Relaxed structures from a DFT study of these cases:
- an O vacancy with added NH near the interface of amorphous Al2O3 on amorphous SiO2
- an O vacancy near the interface of amorphous Al2O3 on amorphous SiO2

They can include metastable forms and reference structures, such as a clean host or a free molecule. Learned potentials proposed many of the starting structures, and made any amorphous part.

A periodic cell (Al52HNO147Si35, charge +1, net moment 1 μB), relaxed in r2SCAN:
236
Lattice="11 0 0 0 11 0 0 0 24.3453" pbc="T T T"
Al 2.386 8.446 0.016
Al 5.372 1.029 0.114
Al 2.493 2.908 0.116
O 2.888 6.35 0.191
Si 7.132 7.43 0.246
O 4.188 8.739 0.349
O 1.028 1.973 0.375
O 4.062 2.155 0.5
Si 8.92 5.184 0.458
Al 6.019 4.816 0.584
O 2.365 10.332 0.588
Al 0.85 0.239 0.758
Al 10.518 2.841 0.882
O 9.467 1.554 1.24
O 7.67 4.376 1.185
O 6.071 6.554 1.173
Al 9.87 7.778 1.203
O 8.11 8.332 1.232
Al 3.832 10.064 1.575
O 5.167 0.209 1.725
O 9.555 6.072 1.71
O 1.853 8.023 1.661
O 2.618 3.692 1.754
Al 2.381 6.351 1.91
O 5.436 4.096 2.063
Al 4.162 2.951 2.166
O 10.906 3.592 2.445
O 0.622 10.893 2.52
Al 8.512 1.305 2.616
O 10.528 8.537 2.587
Al 7.449 9.108 2.809
Al 1.274 9.216 2.845
O 7.528 10.853 2.821
Al 5.436 6.793 2.896
Al 7.124 4.127 3.017
O 1.213 5.583 2.993
O 5.854 8.463 2.976
O 7.077 2.29 3.126
Al 10.304 5.177 3.075
Al 1.526 3.722 3.178
O 3.688 6.479 3.154
O 3.072 9.891 3.151
Al 5.925 0.873 3.259
O 4.375 1.976 3.62
O 8.739 4.42 3.759
Al 0.291 0.88 3.932
O 6.318 5.6 3.918
O 9.603 1.439 4.029
O 1.55 2.078 4.015
O 8.425 8.368 4.071
Al 10.229 7.989 4.297
O 2.804 4.082 4.387
O 10.23 6.251 4.492
O 0.999 8.565 4.479
O 5.543 10.795 4.642
Al 3 5.778 4.714
Al 3.856 10.295 4.661
Al 3.129 2.364 4.989
Al 9.371 2.422 5.488
Al 9.14 5.141 5.451
O 0.245 10.893 5.454
O 3.001 0.554 5.587
O 10.673 3.613 5.612
O 3.553 8.815 5.603
Al 6.167 5.905 5.735
Al 7.776 8.166 5.713
O 4.348 5.714 5.808
Al 1.876 8.369 5.942
O 7.941 6.374 5.957
O 1.938 6.609 6.088
O 6.042 7.707 6.124
O 7.963 9.967 6.105
O 8.282 3.643 6.162
O 9.946 8.433 6.157
Al 6.491 10.98 6.173
Al 9.684 10.415 6.419
O 6.517 1.634 6.452
Al 1.601 0.184 6.57
O 9.505 1.203 6.748
O 3.404 3.02 6.697
Al 4.7 8.513 6.892
O 6.032 4.575 7.042
O 9.998 5.571 7.144
Al 6.977 3.096 7.159
O 5.585 9.978 7.238
Al 10.792 4.003 7.311
Al 4.277 4.567 7.255
O 1.698 9.552 7.339
Al 10.092 7.284 7.505
O 1.227 1.471 7.698
O 1.418 4.32 7.831
Al 1.88 6.016 7.796
H 8.765 5.246 8.192
O 10.069 10.387 8.192
Al 10.504 1.224 8.343
Al 2.441 2.847 8.287
O 3.547 5.916 8.313
O 0.618 7.165 8.418
O 9.979 2.971 8.52
O 3.99 8.755 8.535
O 8.825 7.929 8.602
O 7.087 2.952 8.964
O 4.124 3.635 8.978
Al 2.432 9.415 9.015
Al 5.695 9.625 8.983
O 8.283 5.211 9.051
Al 8.865 9.631 9.245
O 7.311 10.426 9.244
Al 7.675 6.845 9.431
O 6.241 7.921 9.6
O 5.057 0.186 9.652
Al 8.75 3.382 9.76
Al 5.673 3.628 9.841
O 1.874 2.7 9.972
O 2.472 10.889 9.957
Al 3.668 5.367 10.149
O 10.899 0.932 10.182
N 1.704 5.463 10.229
Al 0.674 6.99 10.241
Al 6.671 0.783 10.353
O 5.576 5.294 10.375
O 1.885 8.313 10.368
O 8.407 1.506 10.576
Al 1.614 1.215 10.859
O 9.309 9.976 10.874
O 9.894 3.986 10.995
Si 9.621 0.509 11.143
O 3.995 6.908 11.13
O 10.256 7.333 11.111
Al 4.078 10.88 11.085
O 5.865 2.448 11.156
O 7.741 6.739 11.17
Al 5.836 7 11.243
Al 1.453 3.913 11.306
Si 2.954 8.048 11.649
O 3.322 4.137 11.704
O 5.951 10.978 11.842
O 3.771 9.369 11.86
O 3.112 1.007 12.057
O 7.681 3.938 12.136
Si 9.035 7.106 12.132
O 0.919 2.313 12.262
Si 9.256 4.296 12.455
Si 6.454 3.021 12.609
O 0.938 5.001 12.615
O 9.942 0.766 12.691
O 2.025 7.44 12.805
O 6.012 7.805 12.796
O 9.295 5.788 13.024
O 8.59 8.271 13.14
O 5.367 3.966 13.337
Si 3.742 4.066 13.289
Si 6.173 0.281 13.427
Si 10.732 2.015 13.377
O 6.926 1.739 13.476
O 9.784 3.289 13.575
Si 1.678 6.032 13.589
Si 3.289 1.135 13.696
Si 7.096 8.445 13.8
O 3.186 2.716 14.018
O 3.109 5.353 14.047
O 4.722 0.521 14.091
O 6.942 10.057 14.086
O 2.199 0.233 14.453
O 0.694 6.437 14.777
O 0.116 1.616 14.873
O 7.053 7.76 15.257
Si 1.115 0.591 15.612
Si 10.994 6.521 16.216
O 0.364 10.296 16.157
O 9.814 5.428 16.431
O 10.336 7.982 16.459
O 1.856 1.327 16.814
Si 6.883 7.856 16.858
O 5.412 7.3 17.237
O 1.161 6.276 17.291
Si 10.714 9.323 17.275
O 7.112 9.428 17.316
O 8.164 1.204 17.597
O 7.817 6.734 17.555
O 1.717 3.739 17.695
Si 8.854 5.52 17.748
O 8.197 4.023 17.948
O 3.203 8.309 17.917
O 9.476 10.018 18.019
Si 1.881 2.211 18.146
Si 7.985 10.607 18.074
Si 1.885 5.236 18.27
O 3.445 5.681 18.28
Si 4.234 7.111 18.292
O 0.709 8.957 18.479
Si 8.017 2.532 18.588
O 3.311 1.995 18.877
O 9.773 6.051 18.981
Si 2.213 8.978 18.998
O 0.757 1.678 19.214
O 6.529 2.293 19.225
O 2.644 10.494 19.246
O 7.318 10.784 19.557
O 1.145 5.241 19.721
O 4.744 7.276 19.841
Si 3.346 0.762 19.931
O 9.064 2.443 19.851
Si 6.35 0.959 20.149
O 4.854 0.389 20.235
Si 10.694 5.738 20.276
O 2.352 8.101 20.353
Si 0.807 1.363 20.824
O 9.764 4.705 21.09
Si 3.69 7.522 21.055
O 2.393 1.18 21.203
Si 9.609 3.135 21.227
O 10.968 0.086 21.334
O 10.996 6.86 21.364
O 0.099 2.595 21.586
O 6.644 1.368 21.658
O 3.401 6.2 21.921
O 4.304 8.644 22.047
O 9.876 8.958 22.177
O 8.603 2.845 22.457
Si 0.004 7.867 22.607
Si 10.083 10.499 22.575
O 8.662 0.233 22.765
Si 7.725 1.539 22.826
O 1.502 8.393 22.911
O 2.497 4.077 23.237
Si 3.445 5.368 23.299
Si 5.063 9.169 23.336
O 5.145 10.74 23.364
O 6.47 8.374 23.506
O 4.972 4.905 23.607
O 8.021 6.24 23.905
O 10.793 10.486 24.016
O 10.516 7.305 24.052
O 6.889 1.784 24.188
O 10.025 4.205 24.26

A periodic cell (Al52HNO147Si35, charge +2, net moment 2 μB), relaxed in r2SCAN:
236
Lattice="11 0 0 0 11 0 0 0 24.3453" pbc="T T T"
Al 2.386 8.431 0.018
Al 5.376 1.045 0.107
Al 2.491 2.915 0.124
O 2.898 6.355 0.211
Si 7.122 7.429 0.244
O 1.026 1.98 0.378
O 4.183 8.753 0.358
O 4.062 2.164 0.503
Si 8.922 5.192 0.463
Al 6.027 4.818 0.586
O 2.34 10.332 0.581
Al 0.829 0.245 0.745
Al 10.521 2.852 0.883
O 9.476 1.56 1.238
O 7.677 4.38 1.2
O 6.072 6.555 1.19
Al 9.864 7.788 1.185
O 8.103 8.336 1.222
Al 3.813 10.092 1.553
O 5.16 0.223 1.722
O 9.554 6.084 1.719
O 1.854 8.02 1.671
O 2.622 3.696 1.773
Al 2.389 6.355 1.927
O 5.441 4.104 2.073
Al 4.168 2.953 2.165
O 10.912 3.601 2.455
O 0.612 10.906 2.514
Al 8.508 1.303 2.6
O 10.523 8.548 2.57
Al 7.447 9.11 2.791
Al 1.266 9.231 2.825
O 7.523 10.855 2.812
Al 5.44 6.791 2.909
Al 7.119 4.124 3.018
O 1.226 5.588 3.028
O 5.864 8.456 3.005
O 7.08 2.29 3.132
Al 10.307 5.186 3.076
O 3.059 9.916 3.135
Al 5.926 0.875 3.247
Al 1.532 3.73 3.195
O 3.693 6.482 3.186
O 4.375 1.984 3.628
O 8.732 4.432 3.765
Al 0.288 0.892 3.92
O 9.595 1.433 4.021
O 1.552 2.085 4.03
O 6.291 5.586 3.961
O 8.426 8.37 4.055
Al 10.224 7.997 4.273
O 2.813 4.087 4.422
O 10.223 6.261 4.501
O 0.985 8.579 4.464
Al 3.846 10.32 4.634
O 5.536 10.801 4.631
Al 3 5.784 4.729
Al 3.132 2.366 4.994
Al 9.122 5.154 5.44
Al 9.361 2.422 5.466
O 0.239 10.904 5.451
O 3.006 0.566 5.598
O 10.674 3.594 5.605
O 3.537 8.832 5.572
Al 7.761 8.181 5.683
Al 6.152 5.914 5.762
O 4.308 5.752 5.909
Al 1.865 8.386 5.919
O 7.936 6.391 5.987
O 1.914 6.626 6.09
O 6.034 7.72 6.099
O 9.932 8.446 6.146
O 7.952 9.977 6.091
O 8.285 3.654 6.158
Al 6.485 10.996 6.151
O 6.492 1.65 6.439
Al 9.674 10.42 6.4
Al 1.594 0.191 6.556
O 9.489 1.209 6.744
O 3.381 3.024 6.739
Al 4.699 8.546 6.839
Al 6.988 3.097 7.143
O 6.017 4.577 7.083
O 9.987 5.554 7.147
O 5.582 9.997 7.224
Al 10.748 3.971 7.302
Al 4.252 4.555 7.297
O 1.702 9.557 7.328
Al 10.034 7.274 7.465
O 1.212 1.458 7.709
Al 1.785 6.007 7.756
O 1.362 4.307 7.853
O 10.06 10.38 8.181
Al 10.484 1.206 8.338
Al 2.382 2.831 8.281
H 8.813 5.225 8.272
O 0.557 7.176 8.412
O 9.982 2.949 8.544
O 3.38 5.864 8.464
O 4.009 8.719 8.497
O 8.812 7.911 8.616
O 7.16 2.936 8.934
O 4.174 3.652 9.015
Al 2.473 9.421 8.97
Al 5.702 9.61 8.959
O 8.347 5.2 9.141
Al 8.86 9.62 9.229
O 7.314 10.417 9.229
Al 7.675 6.827 9.465
O 5.067 0.158 9.647
O 6.24 7.918 9.619
Al 8.789 3.355 9.819
Al 5.771 3.619 9.781
O 2.492 10.869 9.944
O 1.87 2.692 9.99
O 10.915 0.901 10.191
Al 3.835 5.276 10.159
Al 0.565 7.162 10.215
Al 6.684 0.758 10.34
O 1.917 8.294 10.312
O 5.666 5.287 10.355
N 1.341 5.465 10.354
O 8.43 1.486 10.578
Al 1.631 1.172 10.851
O 9.305 9.952 10.863
O 10.06 3.945 11.008
Si 9.633 0.478 11.148
O 5.893 2.438 11.099
O 3.989 6.845 11.114
Al 4.106 10.859 11.086
O 7.723 6.756 11.211
O 10.209 7.411 11.168
Al 5.848 7.045 11.264
Al 1.361 3.814 11.352
O 3.28 4.208 11.622
Si 2.962 8.014 11.612
O 3.795 9.323 11.815
O 5.957 10.99 11.846
O 3.13 0.99 12.039
O 7.787 3.879 11.963
Si 9.001 7.122 12.185
O 0.927 2.25 12.298
Si 9.335 4.28 12.439
Si 6.508 3.039 12.521
O 0.932 4.963 12.646
O 9.934 0.723 12.701
O 1.987 7.423 12.738
O 5.988 7.85 12.81
O 9.299 5.766 13.011
O 5.42 4.045 13.177
Si 3.788 4.121 13.206
O 8.566 8.263 13.209
Si 6.189 0.321 13.427
O 6.941 1.787 13.441
Si 10.72 1.958 13.409
O 9.784 3.253 13.57
Si 1.689 6.043 13.586
Si 3.309 1.169 13.675
Si 7.064 8.477 13.841
O 3.246 2.77 13.922
O 3.153 5.396 13.974
O 4.74 0.567 14.087
O 6.952 10.098 14.094
O 2.211 0.291 14.437
O 0.722 6.431 14.778
O 0.093 1.583 14.905
O 6.99 7.787 15.282
Si 1.14 0.588 15.632
Si 0.013 6.514 16.23
O 0.426 10.271 16.16
O 9.828 5.425 16.419
O 10.364 7.979 16.45
O 1.891 1.34 16.809
Si 6.876 7.861 16.894
O 1.183 6.259 17.291
O 5.421 7.282 17.279
Si 10.734 9.318 17.277
O 7.111 9.431 17.345
O 7.841 6.739 17.537
O 8.167 1.208 17.594
O 1.717 3.728 17.707
Si 8.864 5.514 17.74
O 8.2 4.022 17.93
O 3.194 8.277 17.924
O 9.488 10.028 17.986
Si 7.997 10.615 18.085
Si 1.893 2.203 18.162
Si 1.895 5.221 18.288
O 3.455 5.658 18.303
Si 4.232 7.092 18.322
O 0.708 8.953 18.495
Si 8.02 2.536 18.587
O 3.318 1.993 18.897
O 9.785 6.037 18.971
Si 2.218 8.97 19.003
O 0.763 1.643 19.206
O 6.532 2.297 19.221
O 2.673 10.483 19.221
O 7.345 10.8 19.573
O 1.148 5.233 19.731
O 9.07 2.452 19.846
Si 3.358 0.746 19.936
O 4.737 7.273 19.868
O 4.869 0.382 20.241
Si 6.36 0.968 20.156
Si 10.695 5.732 20.277
O 2.345 8.106 20.366
Si 0.808 1.347 20.822
O 9.761 4.707 21.097
Si 3.679 7.529 21.073
O 2.39 1.141 21.204
Si 9.625 3.132 21.224
O 10.942 0.093 21.345
O 10.995 6.865 21.352
O 0.125 2.606 21.562
O 6.642 1.399 21.662
O 3.392 6.21 21.943
O 4.283 8.66 22.06
O 9.865 8.949 22.177
O 8.642 2.821 22.468
Si 10.996 7.86 22.602
Si 10.058 10.49 22.578
O 8.628 0.207 22.773
Si 7.729 1.54 22.829
O 1.491 8.385 22.922
O 2.49 4.088 23.254
Si 3.445 5.372 23.313
Si 5.057 9.178 23.34
O 5.147 10.749 23.37
O 6.455 8.368 23.504
O 4.972 4.905 23.619
O 8.005 6.233 23.911
O 10.501 7.285 24.041
O 10.764 10.478 24.024
O 6.895 1.799 24.195
O 10.03 4.218 24.269

A periodic cell (Al52HNO147Si35), relaxed in r2SCAN:
236
Lattice="11 0 0 0 11 0 0 0 24.3453" pbc="T T T"
Al 2.384 8.427 0.043
Al 5.357 1.005 0.129
Al 2.481 2.894 0.134
O 2.871 6.335 0.208
Si 7.122 7.415 0.266
O 1.02 1.949 0.383
O 4.188 8.71 0.357
O 4.056 2.145 0.504
Si 8.898 5.159 0.463
Al 5.992 4.811 0.593
O 2.385 10.311 0.604
Al 0.869 0.211 0.774
Al 10.501 2.809 0.889
O 9.438 1.527 1.229
O 7.643 4.353 1.175
O 6.052 6.543 1.181
Al 9.855 7.756 1.241
O 8.096 8.313 1.257
Al 3.839 10.016 1.614
O 5.152 0.187 1.735
O 9.536 6.045 1.71
O 1.846 8.008 1.683
O 2.602 3.669 1.768
Al 2.361 6.33 1.938
O 5.413 4.091 2.068
Al 4.148 2.939 2.178
O 10.884 3.549 2.45
O 0.624 10.856 2.528
Al 8.492 1.283 2.616
O 10.526 8.509 2.622
Al 7.418 9.087 2.839
O 7.508 10.832 2.828
Al 5.399 6.771 2.919
Al 1.274 9.178 2.9
Al 7.108 4.115 3.022
O 1.162 5.55 2.957
O 5.812 8.45 2.965
O 7.057 2.272 3.117
Al 10.286 5.146 3.077
Al 1.5 3.7 3.194
O 3.652 6.45 3.187
O 3.071 9.841 3.183
Al 5.904 0.856 3.277
O 4.371 1.966 3.623
O 8.723 4.395 3.746
Al 0.28 0.854 3.935
O 6.326 5.595 3.906
O 9.59 1.415 4.02
O 1.542 2.047 4.013
O 8.402 8.344 4.084
Al 10.219 7.962 4.329
O 2.758 4.067 4.407
O 10.216 6.226 4.486
O 1.004 8.514 4.531
O 5.529 10.764 4.647
Al 3.854 10.224 4.706
Al 2.964 5.757 4.799
Al 3.13 2.338 4.994
O 0.229 10.863 5.444
Al 9.352 2.411 5.476
Al 9.146 5.112 5.457
O 2.99 0.513 5.571
O 10.635 3.626 5.561
Al 6.183 5.882 5.739
O 3.556 8.752 5.654
O 4.384 5.662 5.768
Al 7.795 8.142 5.752
O 7.949 6.345 5.949
Al 1.876 8.284 6.018
O 8.261 3.621 6.145
O 7.956 9.959 6.109
O 1.95 6.545 6.18
O 6.056 7.675 6.172
O 9.903 8.41 6.158
Al 6.476 10.949 6.183
O 6.529 1.605 6.444
Al 9.672 10.411 6.422
Al 1.595 0.149 6.557
O 9.513 1.202 6.736
O 3.49 2.956 6.674
O 6.051 4.564 7.042
Al 4.692 8.442 6.963
Al 6.964 3.076 7.154
Al 4.292 4.562 7.243
O 10.013 5.562 7.153
O 5.57 9.944 7.239
Al 10.847 4.007 7.261
O 1.702 9.548 7.35
Al 10.114 7.279 7.524
O 1.239 1.447 7.673
O 1.501 4.246 7.655
Al 1.891 5.926 8.101
Al 2.478 2.828 8.247
H 8.79 5.266 8.174
O 10.067 10.39 8.186
Al 10.522 1.232 8.327
O 3.675 5.964 8.263
O 0.615 7.26 8.418
O 10.008 2.989 8.482
O 8.81 7.934 8.586
O 3.985 8.788 8.595
O 4.146 3.631 8.947
O 7.083 2.946 8.96
O 8.272 5.216 9.016
Al 2.413 9.444 9.035
Al 5.693 9.652 8.993
Al 8.862 9.635 9.24
O 7.314 10.451 9.232
Al 7.669 6.847 9.418
O 5.066 0.225 9.648
O 6.252 7.948 9.6
Al 8.761 3.403 9.706
Al 5.667 3.658 9.837
O 1.879 2.745 9.929
N 1.775 5.551 10.016
O 2.476 10.937 9.956
Al 3.682 5.47 10.122
O 10.907 0.955 10.16
Al 6.683 0.823 10.34
Al 0.728 6.998 10.252
O 5.596 5.331 10.37
O 1.883 8.38 10.409
O 8.419 1.531 10.562
Al 1.619 1.287 10.849
O 9.311 9.999 10.865
O 9.836 4.024 10.972
Si 9.632 0.534 11.125
O 4.031 6.976 11.141
O 10.291 7.354 11.113
Al 4.068 10.912 11.067
O 5.883 2.487 11.162
Al 1.518 4.082 11.175
O 7.766 6.771 11.16
Al 5.86 7.034 11.244
O 3.341 4.184 11.682
Si 2.965 8.091 11.665
O 5.977 0.002 11.831
O 3.769 9.422 11.894
O 3.136 1.057 12.043
Si 9.065 7.132 12.121
O 0.932 2.35 12.228
O 7.659 4.003 12.219
Si 9.249 4.327 12.451
Si 6.449 3.051 12.628
O 0.93 5.017 12.576
O 9.956 0.793 12.671
O 2.049 7.462 12.824
O 6.037 7.83 12.801
O 9.314 5.819 13.024
O 8.614 8.295 13.14
Si 10.758 2.053 13.334
Si 3.718 4.078 13.273
Si 6.183 0.304 13.413
O 5.34 3.967 13.359
O 6.93 1.761 13.484
O 9.798 3.313 13.558
Si 1.663 6.036 13.556
Si 3.298 1.155 13.678
Si 7.122 8.473 13.795
O 3.166 2.73 14.017
O 3.083 5.354 14.048
O 4.731 0.543 14.081
O 6.952 10.082 14.088
O 2.217 0.238 14.441
O 0.134 1.64 14.838
O 0.682 6.437 14.759
O 7.068 7.784 15.259
Si 1.118 0.608 15.576
O 0.362 10.313 16.13
Si 10.993 6.53 16.195
O 9.811 5.441 16.44
O 10.338 7.993 16.447
O 1.843 1.33 16.802
Si 6.884 7.87 16.854
O 5.415 7.309 17.245
Si 10.719 9.341 17.248
O 1.154 6.287 17.282
O 7.106 9.442 17.319
O 8.16 1.22 17.592
O 7.817 6.752 17.563
O 1.704 3.745 17.691
Si 8.857 5.54 17.756
O 3.202 8.311 17.921
O 8.198 4.041 17.962
O 9.479 10.034 17.995
Si 1.873 2.214 18.13
Si 7.988 10.62 18.063
Si 1.875 5.244 18.258
O 3.438 5.682 18.267
Si 4.23 7.11 18.292
O 0.71 8.978 18.46
Si 8.018 2.544 18.588
O 3.306 2.001 18.859
O 9.767 6.072 18.996
Si 2.209 8.984 18.996
O 0.756 1.684 19.207
O 6.532 2.305 19.23
O 2.647 10.498 19.244
O 7.327 10.794 19.549
O 1.139 5.251 19.713
O 9.066 2.439 19.848
O 4.724 7.26 19.849
Si 3.347 0.772 19.917
Si 6.355 0.963 20.145
O 4.856 0.4 20.216
Si 10.692 5.741 20.284
O 2.34 8.109 20.354
Si 0.809 1.369 20.816
O 9.756 4.698 21.083
Si 3.67 7.514 21.064
O 2.397 1.193 21.191
Si 9.603 3.128 21.229
O 10.977 0.086 21.321
O 10.998 6.838 21.396
O 0.096 2.594 21.585
O 6.644 1.351 21.658
O 3.37 6.193 21.93
O 4.306 8.625 22.052
O 9.897 8.958 22.166
O 8.591 2.833 22.451
Si 0.007 7.862 22.629
Si 10.099 10.499 22.57
O 8.674 0.226 22.756
Si 7.722 1.522 22.83
O 1.512 8.374 22.927
O 2.482 4.064 23.251
Si 3.423 5.36 23.312
Si 5.058 9.15 23.348
O 5.138 10.722 23.367
O 6.47 8.363 23.518
O 4.956 4.903 23.606
O 8.012 6.231 23.914
O 10.819 10.491 24.002
O 10.505 7.329 24.075
O 6.877 1.754 24.186
O 10.004 4.179 24.266

A periodic cell (Al52HNO147Si35, charge +2), relaxed in r2SCAN:
236
Lattice="11 0 0 0 11 0 0 0 24.3453" pbc="T T T"
Al 5.405 1.112 0.027
Al 2.417 2.846 0.064
O 0.862 2.035 0.242
O 3.911 8.997 0.217
Si 7.02 7.515 0.258
O 4.061 2.194 0.419
O 3.029 6.089 0.378
Si 8.789 5.274 0.464
Al 5.896 4.891 0.595
O 2.125 10.656 0.645
Al 10.445 2.933 0.845
Al 0.413 0.416 0.895
O 7.553 4.46 1.208
O 5.953 6.628 1.172
Al 9.833 7.808 1.164
O 8.066 8.379 1.215
O 9.652 1.432 1.3
O 1.771 8.173 1.537
Al 3.671 10.302 1.493
O 5.131 0.286 1.654
O 9.417 6.122 1.742
O 2.49 3.482 1.765
Al 2.307 6.508 1.874
Al 4.102 2.932 2.103
O 5.318 4.148 2.072
O 10.775 3.612 2.459
Al 8.513 1.302 2.616
O 10.498 8.529 2.573
O 0.476 10.955 2.65
Al 7.444 9.115 2.813
Al 1.2 9.299 2.826
O 7.508 10.868 2.807
O 1.119 5.622 2.853
Al 5.326 6.883 2.884
O 7.049 2.318 2.97
Al 7.013 4.173 3
O 5.843 8.512 2.998
Al 1.45 3.793 3.148
Al 10.199 5.202 3.056
O 2.998 10 3.091
Al 5.91 0.905 3.177
O 3.57 6.646 3.203
O 4.333 2.013 3.604
O 8.581 4.405 3.888
O 6.185 5.668 3.909
Al 0.197 0.975 4.045
O 9.476 1.438 4.118
O 1.456 2.179 4.085
O 8.432 8.372 4.072
Al 10.227 7.986 4.287
O 2.73 4.198 4.39
O 10.203 6.238 4.482
O 0.97 8.628 4.468
Al 3.799 10.39 4.588
O 5.5 10.833 4.566
Al 2.976 5.886 4.736
Al 3.071 2.439 4.943
Al 9.154 5.146 5.506
O 0.213 10.95 5.542
O 2.962 0.62 5.567
Al 9.087 2.35 5.605
O 10.466 3.545 5.59
O 3.544 8.914 5.555
Al 6.115 6.011 5.694
Al 7.87 8.159 5.738
O 6.997 1.648 5.855
O 4.252 5.947 5.936
Al 1.871 8.463 5.926
O 7.916 6.357 5.972
Al 6.591 10.958 5.97
O 1.869 6.706 6.091
O 6.095 7.816 6.116
O 8.039 9.974 6.089
O 9.935 8.381 6.197
Al 9.716 10.439 6.519
Al 1.601 0.25 6.601
O 3.449 3.041 6.646
O 8.271 3.704 6.58
O 5.883 4.51 6.763
Al 4.747 8.682 6.801
O 9.481 1.232 6.916
Al 6.654 2.987 6.861
O 10.128 5.553 7.102
Al 10.917 3.979 7.205
O 5.642 10.163 7.174
Al 4.196 4.656 7.281
O 1.737 9.608 7.356
Al 10.085 7.23 7.563
O 1.232 1.551 7.721
O 1.508 4.335 7.761
Al 1.833 6.067 7.75
Al 2.514 2.86 8.274
O 10.175 10.405 8.265
Al 10.52 1.278 8.45
Al 8.45 3.841 8.398
O 3.396 5.916 8.515
O 0.623 7.14 8.513
O 4.08 8.844 8.461
O 6.925 2.868 8.63
O 10.064 3.121 8.582
O 8.894 7.972 8.657
O 4.18 3.616 8.9
Al 5.789 9.683 8.934
O 8.034 5.341 8.977
Al 2.539 9.502 8.998
O 7.417 10.403 9.241
Al 8.982 9.642 9.324
Al 7.693 6.924 9.437
O 5.186 0.259 9.6
O 6.259 7.984 9.623
Al 5.737 3.682 9.759
O 2.589 10.997 9.904
O 1.895 2.758 9.956
Al 6.803 0.784 10.347
O 10.971 0.997 10.258
H 10.144 3.633 10.291
Al 3.688 5.444 10.331
Al 0.706 7.167 10.303
O 5.546 5.314 10.409
O 1.979 8.43 10.386
O 8.447 1.374 10.685
N 1.696 5.667 10.724
Al 1.712 1.246 10.863
O 9.479 9.946 10.944
Al 4.227 0.008 11.045
O 6.031 2.507 11.053
O 10.429 4.074 11.119
Si 9.69 0.498 11.224
O 7.79 6.822 11.197
O 4.064 6.997 11.213
O 10.302 7.46 11.173
Al 1.461 3.856 11.3
Al 5.903 7.074 11.265
O 3.378 4.089 11.684
Si 3.072 8.2 11.662
O 6.012 0.048 11.831
O 3.911 9.498 11.787
O 3.229 1.098 12.027
O 7.904 3.928 12.064
O 1.272 5.441 12.241
Si 9.078 7.166 12.164
O 1.068 2.364 12.341
Si 9.409 4.311 12.449
Si 6.634 3.048 12.503
O 10.091 0.784 12.758
O 6.049 7.874 12.817
O 9.461 5.809 12.963
O 2.237 7.725 12.961
O 5.531 4.007 13.212
Si 3.91 4.072 13.235
O 8.633 8.251 13.248
Si 6.266 0.333 13.415
O 7.036 1.783 13.428
Si 10.867 2.027 13.445
O 9.984 3.359 13.586
Si 1.964 6.249 13.564
Si 3.397 1.188 13.677
O 3.305 5.417 13.936
Si 7.121 8.479 13.852
O 3.34 2.774 14.028
O 4.819 0.572 14.088
O 7.023 10.105 14.084
O 2.271 0.277 14.366
O 0.832 6.241 14.665
O 0.247 1.67 14.948
O 6.994 7.775 15.288
Si 1.227 0.551 15.589
O 0.428 10.244 16.025
Si 0.148 6.369 16.146
O 9.925 5.331 16.344
O 10.581 7.865 16.355
O 2.028 1.169 16.815
Si 6.931 7.764 16.902
O 1.309 6.031 17.191
Si 10.837 9.245 17.16
O 5.53 7.098 17.356
O 7.132 9.327 17.389
O 8.282 1.089 17.544
O 7.973 6.662 17.463
Si 8.969 5.416 17.673
O 1.673 3.516 17.819
O 8.316 3.917 17.857
O 3.229 8.005 17.866
O 9.546 9.859 17.88
Si 8.084 10.504 18.054
Si 1.943 1.982 18.198
Si 1.966 5.037 18.275
O 3.546 5.416 18.273
Si 4.292 6.87 18.336
O 0.843 8.984 18.376
Si 8.138 2.433 18.519
O 9.877 5.912 18.926
Si 2.335 8.843 18.909
O 3.361 1.865 18.967
O 6.646 2.211 19.145
O 2.992 10.289 19.078
O 0.843 1.256 19.18
O 7.487 10.733 19.563
O 1.246 5.207 19.721
O 9.188 2.342 19.782
Si 3.49 0.557 19.921
O 4.705 7.096 19.901
Si 6.495 0.911 20.122
O 5.015 0.326 20.271
Si 10.767 5.627 20.251
O 2.34 8.045 20.317
Si 0.896 1.105 20.819
O 9.87 4.561 21.066
Si 3.655 7.487 21.083
O 2.458 0.782 21.185
Si 9.809 2.977 21.152
O 10.99 6.767 21.343
O 0.35 2.513 21.378
O 10.928 0.021 21.526
O 6.818 1.414 21.599
O 4.285 8.716 21.937
O 3.331 6.262 22.057
O 9.799 8.824 22.202
O 8.959 2.552 22.465
Si 10.958 7.75 22.593
Si 10.013 10.335 22.685
Si 7.836 1.449 22.822
O 8.578 0.021 22.913
O 1.416 8.406 22.86
O 2.493 4.025 23.197
Si 4.929 9.287 23.268
O 5.101 10.857 23.257
Si 3.45 5.308 23.352
O 5.01 4.843 23.515
O 6.306 8.48 23.583
O 7.906 6.329 23.906
O 10.499 7.189 24.056
O 6.979 1.789 24.157
O 10.706 10.245 24.167
O 9.848 4.255 24.26
Al 2.072 8.971 24.307
